HSE06 on HSE06+D3(BJ) geometries gives a Si atom (bonded to 4 O at 1.57 to 1.77 Å; 3.4 Å from the defect's centre; 4.5 Å into the amorphous SiO2 from the interface) at an O vacancy (charge +2; 2.7 Å into the amorphous SiO2 from the interface) in a stack of amorphous SiO2 on monolayer MoS2 (remark: one small model of the interface; atoms move off their sites; not converged with the cell's size) a q_Si (IAO, ground state) of 1.83 e.
HSE06 hybrid DFT gives a Si atom (bonded to 3 O at 1.60 to 1.62 Å and 1 Si at 2.37 Å; 1.3 Å from the defect's centre; 4.1 Å into the amorphous SiO2 from the interface) at an O vacancy (charge 0; 3.1 Å into the amorphous SiO2 from the interface) in a stack of amorphous Al₂O₃ film on amorphous SiO₂ (remark: one small model of the interface) a q_Si (IAO, ground state) of 1.45 e.
HSE06 hybrid DFT predicts that a Si atom (bonded to 1 F at 1.65 Å, 1 N at 1.76 Å and 2 Si at 2.35 to 2.42 Å; bonded to the added F; 1.1 Å into the Si from the interface) at an N vacancy with added 2 F (charge +1; 0.2 Å into the Si from the interface) in a stack of Si₃N₄-covered Si(001) (remark: one small model of the interface) has a q_Si (IAO, ground state) of 0.95 e.
HSE06 hybrid DFT predicts that a Si atom (bonded to 2 O at 1.61 to 1.63 Å and 2 N at 1.68 to 1.80 Å; bonded to the added O; 0.7 Å into the amorphous Si3N4 from the interface) at a Si dangling bond (backed by two N and one O) with added O (charge 0; spin moment 1 μB; at the interface) in a stack of SiO₂ on the Si₃N₄ substrate (remark: one small model of the interface; a lower structure may be missing) has a q_Si (IAO, ground state) of 1.64 e.
HSE06 hybrid DFT predicts that a Si atom (bonded to 4 O at 1.58 to 1.80 Å; 2.6 Å from the defect's centre; 3.8 Å into the amorphous SiO2 from the interface) at an O vacancy (charge +2; 5.4 Å into the amorphous SiO2 from the interface) in a stack of heterostructure of SiO₂ on 4H-SiC with (1-100) substrate orientation (remark: one small model of the interface) has a q_Si (IAO, ground state) of 1.84 e.
HSE06 hybrid DFT predicts that a Si atom (bonded to 1 O at 1.67 Å, 1 N at 1.71 Å and 2 Si at 2.34 Å; bonded to the added N; 1.2 Å into the Si from the interface) at a regular Si-Si bond with added NH (charge 0; 0.8 Å into the Si from the interface) in a stack of model of the nitrided Si(001)–SiO₂ interface (remark: one small model of the interface) has a q_Si (IAO, ground state) of 0.95 e.
HSE06 hybrid DFT gives a Si atom (bonded to 1 Si at 2.37 Å and 2 Ge at 2.40 to 2.57 Å; 1.9 Å from the defect's centre; 3.5 Å into the Si0.5Ge0.5 from the interface) at a Ge vacancy (charge -1; spin moment 1 μB; 2.1 Å into the Si0.5Ge0.5 from the interface) in a stack of fully strained Si₀.₅Ge₀.₅ on Si(001) (remark: one small model of the interface) a q_Si (IAO, ground state) of 0.06 e.